First-principles data

HSE06 predicts that a nanosheet of ScBiSb₂Te₆ (strained +1.5% along both in-plane axes) (remark: doubtful) has an ionization potential of 5.19 eV. r²SCAN+rVV10 predicts that a nanosheet of GeBi₂SeTe₃ (remark: doubtful) has an ionization potential of 4.89 eV. PBEsol predicts that a nanosheet of BiSbTe₃ (strained +2% along both in-plane axes) has an ionization potential of 5.28 eV. HSE06 gives a nanosheet of ordered GaSe₀.₅S₀.₅ (uniaxial Δa/a0 = +1%, with a the shortest lattice vector) (remark: doubtful) an ionization potential of 6.44 eV. HSE06@PBE gives a nanosheet of PdPtSe₂S₂ (uniaxial Δa/a0 = +1.5%, with a the shortest lattice vector) an ionization potential of 5.98 eV. HSE06 gives a sheet of ScSbSeTe2 (remark: doubtful) an ionization potential of 5.49 eV. LDA predicts that a nanosheet of germanium selenide (keeping the GeS lattice) has an ionization potential of 3.79 eV. HSE06 predicts that a nanosheet of Sc₂SeTe₂ (uniaxial ΔL/L0 = -1.2% along the in-plane direction orthogonal to a shortest lattice vector) (remark: doubtful) has an ionization potential of 5.63 eV. WC gives a sheet of PbSnO2 (+0.8% biaxial strain in its plane) an ionization potential of 4.37 eV. PBEsol predicts that a sheet of PtSSe (+1.6% biaxial strain in its plane) (remark: doubtful) has an ionization potential of 5.61 eV. SCAN predicts that a sheet of BiInSe2Te (remark: doubtful) has an ionization potential of 6.12 eV. r²SCAN+D4 gives a sheet of InS (+0.8% uniaxial strain in its plane, at right angles to a shortest lattice vector) an ionization potential of 6.61 eV. LAK gives a sheet of CuTe2I an ionization potential of 5.16 eV. LDA predicts that a nanosheet of Bi₂As₂SeTe₅ (remark: doubtful) has an ionization potential of 5.03 eV. PBEsol gives a nanosheet of SnPtS₄ (uniaxial Δa/a0 = +3%, with a the shortest lattice vector) an ionization potential of 6.21 eV. HSEsol gives a nanosheet of ordered W₀.₅Mo₀.₅S₂ an ionization potential of 6.27 eV. PBE gives a sheet of WTeSe (on the lattice of WTeS) an ionization potential of 4.71 eV. PBE gives a sheet of SnBiSbS4 (remark: doubtful) an ionization potential of 5.87 eV. HSE06+D3(BJ) predicts that a nanosheet of PbBi₂Se₄ has an ionization potential of 6.20 eV. HSE06+D3(BJ) predicts that a nanosheet of bismuth tellurochloride (uniaxial Δa/a0 = +0.8%, with a the shortest lattice vector) (remark: doubtful) has an ionization potential of 6.37 eV. PBE gives a nanosheet of GeSb₂S₄ (remark: doubtful) an ionization potential of 5.05 eV. HSEsol predicts that a sheet of HfZrSe4 (+1.2% uniaxial strain in its plane, at right angles to a shortest lattice vector) has an ionization potential of 6.05 eV. PBEsol predicts that a nanosheet of palladium selenite has an ionization potential of 5.33 eV. PBE gives a sheet of CaPb3I8 (+3% biaxial strain in its plane) an ionization potential of 6.57 eV.